Simulation summary

amorphous indium-gallium oxide (1:5 In:Ga), Ga atom (bonded to 4 O; 3.17 Å from the defect) at interstitial H (charge -1; as H on metal; nearest metals Ga at 1.7 Å, Ga at 1.8 Å, Ga at 2.7 Å, Ga at 3.2 Å and Ga at 3.2 Å) by r²SCAN (remark: not checked against measurements; a learned potential made the glass; usually not the lowest form at this charge; without the cell's charged background, about 0.2 eV higher per unit of positive charge; with the core hole its sign may differ) -> initial-state contribution to the Ga 1s binding energy shift from the average over Ga atoms in the defect-free film 0.03 eV, change in the atom's initial-state Ga 1s binding energy on introducing the defect -0.16 eV
glassy Ga2O3, Ga atom (with a share of the trapped electrons; neighbours O at 1.84, 1.88 and 1.95 Å; nearest metal Ga at 2.42 Å; 2.97 Å from the defect) at interstitial H (charge -1; as a hydroxyl; nearest metals Ga at 2.4 Å, Ga at 2.5 Å, Ga at 2.8 Å, Ga at 3.0 Å and Ga at 3.0 Å) by r²SCAN (remark: not checked against measurements; a learned potential made the glass; metals trap two of the electrons; includes a lasting rearrangement of the glass; without the cell's charged background, about 0.2 eV higher per unit of positive charge; with the core hole its sign may differ) -> initial-state contribution to the Ga 1s binding energy shift from the average over Ga atoms in the defect-free film 0.33 eV, change in the atom's initial-state Ga 1s binding energy on introducing the defect 0.11 eV
amorphous indium-gallium oxide (1:2 In:Ga), Ga atom (bonded to 5 O; to 4 O without the defect; 2.54 Å from the defect) at interstitial H (charge +1; as a hydroxyl; nearest metals Ga at 2.2 Å, Ga at 2.4 Å, Ga at 2.5 Å, In at 2.9 Å and Ga at 3.3 Å) by r²SCAN (remark: not checked against measurements; a learned potential made the glass; without the cell's charged background, about 0.2 eV higher per unit of positive charge; with the core hole its sign may differ) -> initial-state contribution to the Ga 1s binding energy shift from the average over Ga atoms in the defect-free film 0.15 eV, change in the atom's initial-state Ga 1s binding energy on introducing the defect -0.11 eV
amorphous Ga-Zn oxide (Ga:Zn = 2:1), Ga atom (bonded to 4 O; 3.52 Å from the defect) at an O vacancy (charge 0; the missing O was bonded to 2 Ga and 1 Zn; nearest metals Ga at 1.4 Å, Ga at 1.7 Å, Zn at 2.3 Å, Ga at 3.1 Å and Ga at 3.1 Å) by r²SCAN (remark: not checked against measurements; a learned potential made the glass; with the core hole its sign may differ) -> initial-state contribution to the Ga 1s binding energy shift from the average over Ga atoms in the defect-free film 0.36 eV, change in the atom's initial-state Ga 1s binding energy on introducing the defect 0.04 eV
amorphous gallium-zinc oxide (1:1 Ga:Zn), Ga atom (with a share of the trapped electrons; neighbours O at 1.87, 1.90 and 1.93 Å; nearest metal Ga at 2.71 Å; 1.58 Å from the defect) at an O vacancy (charge 0; the missing O was bonded to 2 Ga and 1 Zn; nearest metals Ga at 1.2 Å, Ga at 1.6 Å, Zn at 2.1 Å, Zn at 2.8 Å and Ga at 3.2 Å) by r²SCAN (remark: not checked against measurements; a learned potential made the glass; with the core hole its sign may differ) -> initial-state contribution to the Ga 1s binding energy shift from the average over Ga atoms in the defect-free film 0.26 eV, change in the atom's initial-state Ga 1s binding energy on introducing the defect 0.13 eV
amorphous oxide with a metal composition of In:Ga:Zn = 2:3:1, Ga atom (bonded to 4 O; 2.86 Å from the defect) at interstitial H (charge -1; as a hydroxyl; nearest metals Ga at 2.3 Å, Zn at 2.5 Å, Zn at 2.8 Å, Ga at 2.9 Å and In at 2.9 Å) by r²SCAN (remark: not checked against measurements; a learned potential made the glass; it may ionize in a larger cell; metals trap two of the electrons, and in HSE06 such forms are almost never as stable as charge +1; without the cell's charged background, about 0.2 eV higher per unit of positive charge; with the core hole its sign may differ) -> initial-state contribution to the Ga 1s binding energy shift from the average over Ga atoms in the defect-free film -0.56 eV, change in the atom's initial-state Ga 1s binding energy on introducing the defect 0.10 eV
amorphous Ga-Zn oxide (Ga:Zn = 5:1), Ga atom (bonded to 4 O; to 5 O without the defect; 3.99 Å from the defect) at an O vacancy (charge +2; the missing O was bonded to 3 Ga; nearest metals Ga at 2.0 Å, Ga at 2.2 Å, Ga at 2.2 Å, Ga at 3.1 Å and Ga at 3.6 Å) by r²SCAN (remark: not checked against measurements; a learned potential made the glass; without the cell's charged background, about 0.2 eV higher per unit of positive charge; with the core hole its sign may differ) -> initial-state contribution to the Ga 1s binding energy shift from the average over Ga atoms in the defect-free film 0.18 eV, change in the atom's initial-state Ga 1s binding energy on introducing the defect 0.15 eV
amorphous Ga-Zn oxide (Ga:Zn = 1:2), Ga atom (bonded to 4 O; 3.93 Å from the defect) at an O vacancy (charge +2; the missing O was bonded to 1 Ga and 2 Zn; nearest metals Zn at 1.8 Å, Ga at 1.9 Å, Zn at 2.2 Å, Ga at 3.1 Å and Zn at 3.4 Å) by r²SCAN (remark: not checked against measurements; a learned potential made the glass; includes a lasting rearrangement of the glass; without the cell's charged background, about 0.2 eV higher per unit of positive charge; with the core hole its sign may differ) -> initial-state contribution to the Ga 1s binding energy shift from the average over Ga atoms in the defect-free film -0.32 eV, change in the atom's initial-state Ga 1s binding energy on introducing the defect -0.09 eV